DFT results

At the r2SCAN meta-GGA level, a neutral native nitrogen interstitial in trithorium tetranitride (Th₃N₄) (R-3m) (in the nitrogen-rich limit, using a cell of 28 atoms) shows a defect formation energy of 2.15 eV. At the r2SCAN+D3(BJ) level, a neutral Se vacancy (site 2 of 3) in Ga4Se3S (C2/m) (32-atom cell, from the pure elements) shows a defect formation energy of 3.32 eV. At the GGA-PBEsol level, a neutral Pd-on-Sn antisite in CaPd2Sn (Pmmn) (32-atom cell, from the pure elements) shows a defect formation energy of 1.36 eV. According to r2SCAN meta-GGA, a neutral Sr vacancy in SrGe2O5 (P-1) (48-atom cell, from the pure elements) has a defect formation energy of 10.59 eV.